Simulation summary

We ran binary-encounter-Bethe (BEB) theory on G0W0 levels//ωB97X-D3(BJ) on gaseous GeMe2Cl2 (name: dichlorodimethylgermane) (remark: not checked against measurements) and found that its electron-impact total ionization cross section (TICS) at 100 eV is 15.7 Å², its electron-impact total ionization cross section (TICS) at 200 eV is 12.0 Å², its electron-impact total ionization cross section (TICS) at 500 eV is 6.84 Å² and its electron-impact total ionization cross section (TICS) at 1000 eV is 4.09 Å².